We ran PBE on Hf3LaSrLiO9 (P3m1) (remark: doubtful) and found that its effective mass of electrons is 2.07 m0.
When In4BaSi3 (P4/mmm) (uniaxially strained by +0.8% along [100]) is calculated with revPBE, the average DOS within approximately ±0.2 eV of the Fermi level is 0.461 states/eV per atom, the strain-induced change in total energy is 0.084 meV per atom and the applied uniaxial stress (σ > 0 for tension) is 0.091 GPa.
When Ga4InAuSe8 (F-43m) is calculated with PBEsol, the average DOS within approximately ±0.4 eV of the Fermi level is 0.078 states/eV per atom.
When AlScGa4N6 (Cm) is calculated with r2SCAN+D3(BJ)-ATM, the calculated electronic band gap is 2.88 eV.